Simulation summary

VMoN2 in P-6m2 by r2SCAN => formation enthalpy -0.86 eV per atom